First-principles data

Calculations on a Sc–vacancy defect pair (Sc_Zr–V_O) in monoclinic ZrO2 (charge 0, spin 1/2, on the O site with 3 Zr at a mean 2.09 Å, about C1 symmetry, nucleus: Zr with 6 O at 2.04 to 2.26 Å, with the most spin) with PBEsol on HSE06 geometries (remark: not checked against measurements) yield a quadrupole interaction constant eQV_zz/h for zirconium-91 of -51.3 MHz.